formula; symmetry; system; theory; remark; result; lab value
Ge2SeS; #14; -; rev-vdW-DF2; -; net magnetization 0.00 μB per atom; -
NiB3; #74; -; r²SCAN; -; formation energy from the elements 0.21 eV atom⁻¹; -
CuPtSe2; #11; -; PET-MAD, harmonic, on a structure that the potential relaxed and DFT didn't; -; "minimum optical mode frequency at Γ from a machine-learning force field (MLFF, imaginary modes negative) 6 cm^-1; MLIP highest zone-center phonon frequency without the non-analytical correction 255 cm^-1; lowest cell-doubling zone-boundary phonon frequency (MLIP, imaginary modes shown as negative) 3 cm^-1; frequency of the most unstable phonon mode with a machine-learned interatomic potential (negative, or 0 if all modes are stable) 0 cm^-1; maximum phonon frequency (machine-learning potential) 273 cm^-1; average phonon frequency from a machine-learning interatomic potential 156 cm^-1"; -
CaCuO2; #141; -; r2SCAN+U; the magnetic order is undecided; "largest atom-resolved magnetic moment 0.66 Bohr magnetons; magnetization 0.00 T; E(lowest non-FM order) − E(FM) -0.4 meV per magnetic atom"; CaCuO2 (P4/mmm): ordered moment 0.51 μB (for Cu)
LiBe3BO5; #31; -; r²SCAN; -; net magnetization 0.00 μB per atom; -
MnZnAl2; #123; -; r²SCAN; -; net magnetization 0.76 μB per atom; -
Ba3CaH7; #63; -; the RPA on the volume (on r2SCAN's orbitals); -; volume in the random-phase approximation 20.16 Å³ per atom; -
FeGe4As; #156; -; r²SCAN; -; net magnetization 0.00 μB per atom; -
Sr3SnO4; Pbcm; -; r²SCAN; -; net magnetization 0.00 μB per atom; -
BaCoZnAs2; #119; double counting: fixed, bands: r2scan, kelvin: 600; r2SCAN+DMFT at 600 K with a fixed double counting, paramagnetic; -; "charge gap of the paramagnetic DMFT solution 0.0 eV; max. long-lived local moment m_z (DMFT, PM phase) 1.07 Bohr magnetons; max. local √⟨m_z²⟩ (DMFT) 1.69 Bohr magnetons"; -
FePdF4; P-3; -; r2SCAN+U; -; volume 12.4 Å³ per atom; -
ScZn2Ge3; R-3m; -; r²SCAN; -; formation energy from the elements -0.19 eV atom⁻¹; -